rMS-RPBEl run on LaCu2P2 (P-3m1), (10-11) surface, 12.1 Å film (remark: doubtful: it includes the strain energy of another functional's geometry) finished: specific surface energy = 0.45 J/m^2
HSE06 run on cubic WK₃S₄ (I-43m, #217), (001) surface plane, 7.6 Å film (remark: doubtful: it includes the strain energy of another functional's geometry) finished: specific surface energy = 0.21 J/m^2
HSE06 run on tetragonal BiAg₅Mg₄ (P4/mmm, #123), (110) surface plane, 4.8 Å film (remark: doubtful: it includes the strain energy of another functional's geometry) finished: specific surface energy = 0.68 J/m^2
r2SCAN+D3(BJ)-ATM run on orthorhombic TaInO₄ (Cmmm, #65), (100) surface plane, 10.1 Å film finished: specific surface energy = 2.68 J/m^2
SOGGA run on tetragonal Rh₅Zr₄Mg (P4/mmm, #123), (101) surface plane, 12.7 Å film (remark: doubtful: it includes the strain energy of another functional's geometry) finished: specific surface energy = 2.37 J/m^2
SCAN+rVV10 run on Li2CaAg2As2 (R-3m), (10-11) surface, 11.2 Å film (remark: doubtful: it includes the strain energy of another functional's geometry) finished: specific surface energy = 1.04 J/m^2
r2SCAN+SOC run on Cs2AuCuSe2 (C2/m), (010) surface, 8.1 Å film (remark: doubtful: it includes the strain energy of another functional's geometry) finished: specific surface energy = 0.31 J/m^2
HISS run on hexagonal PtHf₆Se₂ (P-62m, #189), (10-10) surface plane, 12.8 Å film (remark: doubtful: it includes the strain energy of another functional's geometry) finished: specific surface energy = 1.21 J/m^2
r2SCAN run on ZnGeO3 (Pnma), (100) surface, 7.6 Å film finished: specific surface energy = 1.22 J/m^2
LDA run on orthorhombic CdPb₄S₅ (Immm, #71), (001) surface plane, 10.3 Å film (remark: doubtful: it includes the strain energy of another functional's geometry) finished: specific surface energy = 0.88 J/m^2
LDA run on Gd2S3-type Sc₂O₃, (100) surface plane, 5.6 Å film (remark: doubtful: it includes the strain energy of another functional's geometry) finished: specific surface energy = 1.25 J/m^2
MACE-MPA-0 (machine-learned potential) run on monoclinic YHOSe (P2₁/m, #11), (010) surface plane, 9.9 Å film finished: specific surface energy = 0.62 J/m^2
vdW-DF2 run on Mg2GeO4 (Fddd), (001) surface, 10.8 Å film (remark: doubtful: it includes the strain energy of another functional's geometry) finished: specific surface energy = 1.11 J/m^2
HISS run on tetragonal NiNb₈ (I4/mmm, #139), (100) surface plane, 9.6 Å film (remark: doubtful: it includes the strain energy of another functional's geometry) finished: specific surface energy = 2.75 J/m^2
PET-OMat-S+D3(BJ) (machine-learned potential) run on monoclinic Sr₅N₂S₂ (C2/m, #12), (110) surface plane, 13.4 Å film finished: specific surface energy = 0.81 J/m^2
r2SCAN run on Ta12Cr (R-3m), (10-11) surface, 4.6 Å film finished: specific surface energy = 2.60 J/m^2
MACE-MPA-0 (machine-learned potential) run on hexagonal Al₃PtCo₂Zr₃ (P-62m, #189), (10-10) surface plane, 6.0 Å film finished: specific surface energy = 2.00 J/m^2
vdW-DF3-opt2 run on trigonal Bi₂Zn₂Ca (P-3m1, #164), (11-20) surface plane, 9.1 Å film (remark: doubtful: it includes the strain energy of another functional's geometry) finished: specific surface energy = 0.48 J/m^2
r2SCAN+D3(BJ)-ATM run on orthorhombic Bi₂MgSr₂ (Cmc2₁, #36), (110) surface plane, 4.7 Å film finished: specific surface energy = 0.69 J/m^2
HISS run on TaCo4Ga3 (I4/mmm), (100) surface, 10.2 Å film (remark: doubtful: it includes the strain energy of another functional's geometry) finished: specific surface energy = 1.47 J/m^2
r2SCAN run on monoclinic Pd₂Ca₅ (C2/c, #15), (001) surface plane, 3.8 Å film finished: specific surface energy = 0.67 J/m^2
PBEsol run on monoclinic W₂Ta₂C₃Si (C2/m, #12), (010) surface plane, 6.1 Å film finished: specific surface energy = 2.62 J/m^2
MACE-MPA-0 (machine-learned potential) run on orthorhombic NiIr₂ (Immm, #71), (110) surface plane, 13.0 Å film finished: specific surface energy = 2.12 J/m^2
PET-OMat-S (machine-learned potential) run on hexagonal Al₃IrTa₂ (P6₃/mmc, #194), (10-10) surface plane, 13.3 Å film finished: specific surface energy = 1.79 J/m^2